Simulation summary

Compound & Symmetry & System & Method & Remark & Result \\
\hline
amorphous Si3N4 with 4.3 NH2 and 4.3 NH per nm² & - & reaction [C5HF6O2]* + RuO4 → [C5HF6O2]O2RuO2* at a full inhibitor layer of hexafluoroacetylacetone (enol) (bound by Hhfac + NH2* → C5HO2F6* + NH3; 1.7 per nm²), less one molecule per cell,, 1.16 nm² cell, gas at 10 Pa & transition-state theory on rev-vdW-DF2//r2SCAN+rVV10 & not checked against measurements; its edge-sharing tetrahedra may be unusually reactive; one patch of a glass that a learned potential made; the product can fall back, so it assumes a further step that takes 1 s; the slab has a lower form; with estimated vibrations & log10 of net reaction events per site per second at 150 °C, disregarding competing reactions -0.6; log10 of net reaction events per site per second at 250 °C, disregarding competing reactions -2.5; log10 of net reaction events per site per second at 350 °C, disregarding competing reactions -4.1 \\
c-boron nitride & - & Fe on the B site (Fe$_{B}$), charge state +1 & r2SCAN & - & distance of the iron atom from its nominal lattice position 0.00 angstrom \\
clean (100) surface of silicon with p(2×2) ordering of buckled dimers & - & Cl atom (bonded to Si; one of 2 alike) of intact adsorbed SiCl2, adsorbed at a surface density of 0.85 × 10¹⁴ per cm² & HSE06 ΔSCF on r2SCAN+rVV10 geometries & its lab check passed, but had no case like this; at best metastable, as a reacted form is lower & E$_B$(Cl 2p3/2) (adsorbate-free surface E$_{vac}$ = 0, calibrated to one experimental line) 204.38 eV \\
self-trapped holes (a peroxide at charge +2) in amorphous In-Ga-Zn oxide (In:Ga:Zn = 2:3:1) & - & on atoms within a few Å of an O site at the top of the valence band, originally bonded to Zn at 1.92 Å, Zn at 1.94 Å, In at 2.02 Å, Fermi level at the conduction band minimum, against the perfect film & HSE06 (relaxed in HSE06) & a learned potential made the glass; not checked against measurements, and a related check on crystals missed; one site in one model & charged-state formation energy (q = +2) 3.95 eV; charged-state formation energy (q = +1) 2.14 eV \\
gas-phase reaction FeF$_2$(CO)⁻ → FeF(CO)⁻ + F & - & - & ωB97M-V//ωB97X-D3(BJ) & not checked against measurements; spin-contaminated & 0 K dissociation energy 5.24 eV \\
SiO2 on Si(001) (model 3) & - & model's 3 Si atoms bonded to three Si and one H in the Si in a stack & PBEsol on HSE06 geometries & atoms' shifts narrowly missed their lab check; one small model of the interface; the frozen core made Si's shifts 12% too large in test molecules & mean initial-state Si 2p BE shift vs. the mean line inside the Si -0.28 eV; lowest initial-state Si 2p BE shift with respect to the average line position in the Si interior -0.41 eV; highest Si 2p binding energy shift in the initial-state approximation, referenced to the average inside the silicon -0.08 eV \\
Ta(NH$_2$)Cl$_2$(ads) → Ta(NH)Cl$_2$(ads) + H(ads) on ε-TaN(10$\bar{1}$1) (N termination) & - & - & RPBE//rev-vdW-DF2 & - & activation energy (E$_a$) relative to the adsorbed reactant state 1.13 eV \\
cubic indium phosphide & F$\bar{4}$3m & P vacancy (V$_{P}$), charge +2, spin 1/2, about C3v symmetry, nucleus: In with 4 P at 2.55 to 2.59 Å, 3.99 Å from the atom with the most spin, mean of 3 alike & DD-PBE0 on HSE06 geometries & this charge is never the stable one & Voronoi spin population of the atom 0.004 electrons \\
Ru on the Si site at the (112)[1$\bar{1}$0] symmetric tilt grain boundary in C11b MoSi$_2$ & - & most compressed Si substitutional site, solute coverage 1/0.82 nm⁻² & r2SCAN & not checked against measurements & segregation energy relative to a substitutional site in bulk MoSi$_2$ (negative = favorable segregation) -0.38 eV \\
low-density a-InGaZnO$_4$ (ρ = 5.24 g/cm³) & - & O atom (bonded to 2 Ga and 1 Zn; 3.16 Å from the defect) at interstitial H (charge -1; as H on metal; nearest metals Zn at 1.7 Å, Zn at 1.8 Å, Zn at 2.9 Å, In at 3.0 Å and Ga at 3.6 Å) & r2SCAN & such values missed their lab check; a learned potential made the glass; usually not the lowest form at this charge; includes a lasting rearrangement of the glass & ¹⁷O quadrupolar coupling constant C_Q 5.32 MHz; electric field gradient asymmetry parameter 0.45 \\
SiBr$_4$/Mo$_3$Si(110) (Si-terminated) & - & - & rev-vdW-DF2 & this method missed its lab check on binding energies & free energy of adsorption with harmonic vibrational contributions at 200 °C and 10 Pa 0.61 eV; free energy of adsorption with harmonic vibrational contributions at 300 °C and 10 Pa 0.86 eV; free energy of adsorption with harmonic vibrational contributions at 400 °C and 10 Pa 1.11 eV \\
gaseous Rh(acac)(cod) & - & name: (acetylacetonato)(1,5-cyclooctadiene)rhodium & ωB97X-D3(BJ) & - & stockholder (Hirshfeld) charge on Rh 0.34 e; q$_{Hirshfeld}$(acac) -0.26 e; Hirshfeld charge on the 1,5-cyclooctadiene ligand -0.09 e \\